Calculated properties

α-quartz SiO2 in P3_221, No. 154, tin–vacancy defect pair (Sn_Si–V_O), charge +2, atom: Sn with 5 O at 1.88 to 2.44 Å, part of the defect by HSE06 ΔSCF on r²SCAN geometries (remark: such values missed their lab check, which had only other elements; an unsure alignment) -> Sn 3d core-level binding energy shift relative to substitutional Sn on the Si site in charge state 0 2.17 eV
indium gallium zinc oxide InGaZnO4 in P2/m, No. 10, mercury atom occupying a gallium lattice site, cation-ordered structure, lowest-energy configuration for each charge state by DD-r²SCAN (remark: not checked against measurements) -> relaxation volume ΔV_rel of the -1 charge state, Fermi energy at the valence band edge 12.4 Å³, defect relaxation volume in charge state -1 at EF = E_CBM 8.7 Å³, biaxial strain coefficient of the formation energy ((001) plane, tensile strain positive) in charge state -1, Fermi energy at the valence-band maximum -164 meV/%, dE^f/dε under [100] uniaxial tension, charge state -1, EF = EV -23 meV/%